Calculated properties

Q: What does r2SCAN give for RhPd4Pt5 (space group P4/mmm)?
A: The R(450 nm) is 70 %, the R(550 nm) is 75 %, the R(633 nm) is 78 % and the R(650 nm) is 78 %.

Q: What does r2SCAN shifted to the HSE06 gap give for NaBiW2O8 (space group I-4)?
A: The optical absorption edge at 1 μm⁻¹ (direct transitions only) is 4.74 eV, the calculated blueshift of the absorption onset from the bandgap is 0.52 eV, the optical absorption edge at 10 μm⁻¹ (direct transitions only) is 4.74 eV, the α_direct at λ = 589 nm is 0.00 per μm and the photovoltaic efficiency limit of a 0.5 μm film from direct optical transitions is 0.0 %.

Task: estimate the r2SCAN result for SrAg2PdF6 (space group P21/c).
Answer: stiffness matrix element C46 3.7 GPa

Q: What does r2SCAN give for CsPtNpO6 (space group Imma)?
A: The V_zz at the Cs nucleus is -2.41 ×10²¹ V/m², the Cs quadrupolar asymmetry parameter η_Q is 0.72, the magnitude of e²qQ/h at the Cs site is 0.200 MHz and the position of the highest-frequency peak in the cesium NQR spectrum is 0.040 MHz.

Q: What does r2SCAN give for Fe2RhCu (space group I4/mmm)?
A: The magnetization is 1.60 T and the spin polarization P at the Fermi energy is -42 %.

Task: estimate the r2SCAN result for VRhGa2 (space group P4/mmm).
Answer: NN Rh–Ga separation 2.59 Å and NN V–Ga separation 2.70 Å

Task: estimate the HSE06 result for Na2CdMnCl6 (space group R3).
Answer: calculated E_g^dir 4.23 eV

Task: estimate the r2SCAN+rVV10 result for K2PuCl5 (space group Pnma).
Answer: energy above the ground-state hull 0.0 meV per atom, E_coh per atom 3.97 eV per atom, crystallographic density D_x 3.87 g/cm3 and spin-orbit-corrected formation energy per atom -2.445 eV per atom

Task: estimate the r2SCAN + SOC result for LuOBr (space group P4/nmm).
Answer: spin-orbit split-off energy 0.32 eV, valence-band spin-splitting energy 0.00 meV, linear-in-k valence-band spin-splitting parameter 0.00 eV Å, conduction-band spin splitting 0.00 meV and SOC-induced spin-splitting parameter α (conduction band) 0.00 eV Å

Task: estimate the r2SCAN result for Li2CuP (space group P63/mmc).
Answer: imaginary dielectric function ε_2 (interband only) at 0.5 eV 0.37, imaginary dielectric function ε_2 (interband only) at 0.75 eV 0.06, imaginary dielectric function ε_2 (interband only) at 1 eV 0.00, imaginary dielectric function ε_2 (interband only) at 1.25 eV 0.00, imaginary dielectric function ε_2 (interband only) at 1.5 eV 0.15 and imaginary dielectric function ε_2 (interband only) at 2 eV 3.0

Q: What does r2SCAN give for TlInCr2O8 (space group C2/m)?
A: The cell volume per atom is 16.5 Å3/atom.

Q: What does r2SCAN give for HoNiAl4 (space group Cmcm)?
A: The V_zz at the Ni nucleus is -1.95 ×10²¹ V/m², the Ni quadrupolar asymmetry parameter η_Q is 0.94, the magnitude of e²qQ/h at the Ni site is 7.62 MHz and the position of the highest-frequency peak in the nickel NQR spectrum is 4.33 MHz.